First-principles data

Q: What does hybrid DFT (HSE06) give for Al<sub>6</sub>P<sub>3</sub>As<sub>2</sub>Sb [Pmm2]?
A: The theoretical bandgap energy is 1.40 eV.

Q: What does DFT-PBEsol give for ordered Sc<sub>0.5</sub>In<sub>0.25</sub>Al<sub>0.25</sub>N [P2/m]?
A: The theoretical bandgap energy is 1.35 eV.